Calculated properties

Crystal, Symmetry, Case, Functional, Result
HfZrO4, Pmmn, "(010) surface, 5.4 Å film", DFT-PBEsol, electron affinity χ 2.33 eV
cubic MgAg (110), "Pm-3m, no. 221", film thickness 6.9 Å, revPBE, E_vac − E_F 3.54 eV